Computed values

* dissociation of adsorbed Si2H6 into adsorbed SiH3SiH2 and adsorbed H on the Si-terminated (011) surface of PtSi (b < a < c setting) precovered with 15.8 Si per nm², supercell area of 1.58 nm²: rev-vdW-DF2 (remark: this method missed its lab check on clean surfaces' barriers; the surface itself rearranges; the layer rearranges into a lower form than its reference; an adsorbed state may be short-lived; the search may have missed a lower arrangement of the layer) reverse activation barrier from the separately adsorbed products 1.98 eV
* SiH3Cl* → SiH3* + Cl* on the Si-terminated tetragonal MoSi2(112) surface with 1.8 C6H6/nm² preadsorbed, supercell area of 1.65 nm²: optB88-vdW//rev-vdW-DF2 (remark: the same calculation in rev-vdW-DF2 missed its lab check on clean surfaces' barriers; an adsorbed state may be short-lived) reverse activation barrier from the separately adsorbed products 1.52 eV
* reaction Al(CH3)3* → Al(CH3)2* + CH3* on Al-terminated γ-TiAl(110) precovered with 4.4 N(CH3)2 per nm², supercell area of 1.37 nm²: optB88-vdW//rev-vdW-DF2 (remark: the same calculation in rev-vdW-DF2 missed its lab check on clean surfaces' barriers; the layer rearranges into a higher form than its reference, and a lower one may exist; the saddle has no imaginary mode on a rigid slab) reverse activation barrier from the separately adsorbed products 1.42 eV
* loss of one N atom from adsorbed N2O to the Rh(111) surface, leaving NO* and N*, at an oxygen precoverage of 9.9 atoms per nm², supercell area of 1.01 nm²: r2SCAN+rVV10//rev-vdW-DF2 (remark: the same calculation in rev-vdW-DF2 missed its lab check on clean surfaces' barriers; the layer rearranges into a higher form than its reference, and a lower one may exist; the barrier may be far too high, as the path may not begin at the reactant's lowest pose; the search may have missed a lower arrangement of the layer; the saddle is mainly another motion than the bond's breaking; the slab's lower magnetic state isn't used) reverse activation barrier from the separately adsorbed products 1.49 eV
* Si3H8* → SiH3SiHSiH3* + H* on the Si-terminated CoSi2(111) surface with 1.3 iPr-amd/nm² preadsorbed, 1.49 nm² cell, iPr-amd: N,N'-diisopropylacetamidinate: r2SCAN+rVV10//rev-vdW-DF2 (remark: the same calculation in rev-vdW-DF2 missed its lab check on clean surfaces' barriers; an adsorbed state may be short-lived) reverse activation barrier from the separately adsorbed products 1.75 eV
* cleavage of H2O2* into OOH* and H* on the (111) face of iridium predosed with 2.5 Me-amd per square nanometre, 1.61 nm² cell, Me-amd: N,N'-dimethylacetamidinate: RPBE//rev-vdW-DF2 (remark: an adsorbed state may be short-lived) reverse activation barrier from the separately adsorbed products 0.46 eV
* elementary step Si2H6* → SiH3SiH2* + H* on the Si termination of NbSi2(10-12) at 6.5 nm⁻² Br precoverage, supercell area of 1.53 nm²: optB88-vdW//rev-vdW-DF2 (remark: the same calculation in rev-vdW-DF2 missed its lab check on clean surfaces' barriers; the surface itself rearranges; the layer rearranges into a higher form than its reference, and a lower one may exist; an adsorbed state may be short-lived; the saddle has no imaginary mode on a rigid slab; DFT didn't follow the whole path) reverse activation barrier from the separately adsorbed products 0.96 eV
* dissociation of adsorbed HCl into Cl and H on the mixed Al/Rh-terminated (110) surface of RhAl at a precoverage of 6.9 Cl per nm², supercell area of 1.01 nm²: optB88-vdW//rev-vdW-DF2 (remark: the same calculation in rev-vdW-DF2 missed its lab check on clean surfaces' barriers) reverse activation barrier from the separately adsorbed products 1.14 eV